Simulation summary

Formula & Space group & Case & Method & Remark & Surface energy [J/m2] \\
\hline
gallium titanium oxide (Ga2Ti2O7) & P21/c, #14 & (010) facet, d_slab = 14.7 Å & r2SCAN+D3(BJ)-ATM & - & 1.19 \\
TaCrAlC & P-6m2 & (11-20) surface, 7.4 Å film & LDA & doubtful: it includes the strain energy of another functional's geometry & 3.10 \\
UAsTe & P4/nmm, #129 & (100) facet, d_slab = 10.2 Å & PBEsol & - & 1.10 \\
lanthanum copper tin antimonide (LaCu2SnSb) & P4/nmm, #129 & (110) facet, d_slab = 8.8 Å & PBEsol & doubtful: the cells may differ in a second way, such as a distortion that only some of them made, so their differences needn't come from the stated change & 0.95 \\
tantalum ruthenium germanide (TaRuGe) & P-6m2, #187 & (11-20) facet, d_slab = 10.6 Å & HSE06 & doubtful: it includes the strain energy of another functional's geometry & 2.56 \\
Sc3As2S & P-3m1 & (10-10) surface, 13.1 Å film & PBEsol & - & 1.96 \\
HfAu4Ga intermetallic & Cmmm, #65 & (100) facet, d_slab = 7.3 Å & r2SCAN+SOC & doubtful: it includes the strain energy of another functional's geometry & 1.09 \\
inverse Heusler Mn2CoSb & - & (110) facet, d_slab = 6.3 Å & SCAN+rVV10 & doubtful: it includes the strain energy of another functional's geometry & 1.43 \\
PtSi2 & Pnnm & (100) surface, 11.3 Å film & PET-MAD-S 1.6 (machine-learned potential) & - & 1.90 \\
Ti2Mo3 & R-3m & (11-20) surface, 6.6 Å film & LDA & doubtful: it includes the strain energy of another functional's geometry & 2.88 \\
IrRhCoCu intermetallic & P3m1, #156 & (11-20) facet, d_slab = 4.0 Å & HSE06 & doubtful: it includes the strain energy of another functional's geometry & 2.18 \\
CuBSSe & Cc, #9 & (010) facet, d_slab = 10.8 Å & PET-OMAD-S (machine-learned potential) & - & 0.38 \\
sodium yttrium thallium chloride (NaYTl2Cl6) & R-3, #148 & (11-20) facet, d_slab = 3.8 Å & r2SCAN & - & 0.34 \\
barium nitride (BaN6) & P21/m, #11 & (010) facet, d_slab = 6.5 Å & LDA & doubtful: it includes the strain energy of another functional's geometry & 0.41 \\
cesium rhodium arsenide (CsRh2As2) & I4/mmm, #139 & (101) facet, d_slab = 7.7 Å & vdW-DF & doubtful: it includes the strain energy of another functional's geometry & 0.73 \\
Ba2TaS2Se2 & I4/mmm, #139 & (100) facet, d_slab = 11.9 Å & PET-MAD-S 1.6 (machine-learned potential) & - & 0.59 \\
Ta2Ni3Al intermetallic & P63/mmc, #194 & (10-10) facet, d_slab = 4.2 Å & LDA & doubtful: it includes the strain energy of another functional's geometry & 3.24 \\
Pr2Pt2In intermetallic & P4/mbm, #127 & (100) facet, d_slab = 3.9 Å & PET-OMat-S (machine-learned potential) & - & 1.00 \\
magnesium vanadium oxide (Mg3V2O8) & R-3m, #166 & (0001) facet, d_slab = 13.7 Å & MS2 & doubtful: it includes the strain energy of another functional's geometry & 1.74 \\
MgTiZn intermetallic & P4/nmm, #129 & (001) facet, d_slab = 10.3 Å & MS-B86bl & doubtful: it includes the strain energy of another functional's geometry & 0.69 \\
Hf2CoSi2 & C2/m & (010) surface, 7.7 Å film & PBEsol & - & 2.71 \\
Au4Cu4Sn & I4/m & (001) surface, 6.5 Å film & PET-OMAD-S (machine-learned potential) & - & 1.09 \\
calcium copper antimonide (CaCuSb) & P63/mmc, #194 & (11-20) facet, d_slab = 6.6 Å & r2SCAN & - & 0.98 \\
barium lead fluoride (Ba2PbF6) & Immm, #71 & (100) facet, d_slab = 4.3 Å & HSE06 & - & 0.33 \\